At the r²SCAN level, tetragonal CaCo2Si2 (space group I4/mmm) shows a permittivity at 633 nm (ε1) of -1.4 and a permittivity at 633 nm (ε2) of 12.